DFT results

Compound  Space group  Case  Theory  Remark  Result
In4NSb3  R3m  at 6 GPa  HSE06  -  volume per atom 27.0 Å³ per atom
Ni2Nb3  P63/mmc  at the lattice parameters of Nb3Pt2  HSE06  -  electronic density of states near the Fermi level (within about 0.2 eV) 0.843 states/eV per atom
Fe5PdB2  Immm  -  HISS  doubtful: it relaxed to a cell whose proportions differ from the given one's by over 8%  net magnetic moment μ 1.83 μB/atom
AmOI  -  two-dimensional (2D) nanosheet  PBEsol  -  heat of formation -2.47 eV atom⁻¹
Cu2ThSb2  P-3m1  -  r²SCAN  -  cell length a 4.420 Å; lattice constant c 6.971 Å; D_calc 8.485 g/cm^3; mean nearest-neighbor separation 2.697 Å; minimum first-shell coordination distance d_min of Th 3.208 Å; maximum first-shell Th–neighbour separation r_max 3.394 Å
NiRu2Ti  P4/mmm  -  r²SCAN  -  electronic density of states near the Fermi level (within about 0.2 eV) 0.927 states/eV per atom; ⟨v_F⟩ 4.146 10⁵ m/s; Hill shear modulus 106.0 GPa; Hill Young's modulus E_H 278.5 GPa; C11 357.8 GPa; C12 180.4 GPa
HgK2SiTe4  I-42m  -  PBEsol  -  Hill shear modulus 8.82 GPa; Hill Young's modulus E_H 22.96 GPa; C11 31.09 GPa; C12 13.79 GPa; C13 9.04 GPa
FeLaSi  P4/nmm  biaxial ε_∥ = +1.5%, (100) plane  PBEsol  -  electronic density of states near the Fermi level (within about 0.2 eV) 0.920 states/eV per atom; energy relative to the unstrained structure 3.428 meV atom⁻¹; mean in-plane normal stress in the tension-positive convention 1.839 GPa
In4PAs3  Amm2  -  B3PW91  -  calculated electronic band gap 0.78 eV
CaAt2  P-3m1  -  rev-vdW-DF2  -  bulk elastic modulus 13 GPa
AuAg2K3As2  P2/c  -  r²SCAN  -  electron effective mass m* 0.26 m_0
ZnAgCr4Se8  F-43m  -  r²SCAN  -  heat of formation -0.75 eV atom⁻¹